Simulation summary

We ran DFT (PBEsol) on the (100) surface of Sc3Al2N5 (space group C2/m) (8.8 Å film) and found that its ⟨dNN⟩ is 1.993 Å, its film thickness (nucleus to nucleus) is 7.596 Å and its minimum interatomic distance is 1.864 Å.
We ran DFT (r2SCAN) on Sb_Zn in rhombohedral ordered Hg₀.₅Zn₀.₅S (space group R3m, no. 160) (substituted fraction x = 1/7) and found that its calculated widest gap in the density of states around EF is 0.996 eV and its calculated energy gap between occupied and unoccupied states is 0.000 eV.